Simulation summary

When MnCo2Al (Fm-3m) (-1.5% biaxial strain in the (001) plane) is calculated with DFT-PBEsol, the element-resolved orbital moment for the most magnetic element is 0.015 Bohr magnetons, the ΔE vs. the undeformed cell is 4.168 meV per atom and the ⟨σ∥⟩ (tension positive) is -3.964 GPa.

When MnTiMoCo (P4mm) is calculated with DFT (LDA), the element-resolved orbital moment for the most magnetic element is 0.015 Bohr magnetons.

When Hf₅Mn₄Cu (P4/mmm) is calculated with DFT-r2SCAN (remark: doubtful), the element-resolved orbital moment for the most magnetic element is -0.067 Bohr magnetons.

When TaMn2Ga (P4/mmm) (+2.4% biaxial strain in the (001) plane) is calculated with DFT (LDA), the element-resolved orbital moment for the most magnetic element is 0.053 Bohr magnetons, the ΔE vs. the undeformed cell is 14.05 meV per atom and the ⟨σ∥⟩ (tension positive) is 7.525 GPa.